Task: estimate the r²SCAN+rVV10 with HSE06 band edges result for cubic LaMg$_2$(100)/tetragonal LaOBr(001) (remark: this method failed a lab check: a barrier's change between two metals on one substrate).
Answer: barrier height Φ$_{Bn}$ 0.47 eV and barrier height Φ$_{Bp}$ 4.55 eV

Task: estimate the r²SCAN+rVV10 with HSE06 band edges result for tetragonal Pt$_2$Si(100)/cubic GeTe(100) (remark: this method failed a lab check: a barrier's change between two metals on one substrate).
Answer: barrier height Φ$_{Bn}$ 0.47 eV and barrier height Φ$_{Bp}$ -0.19 eV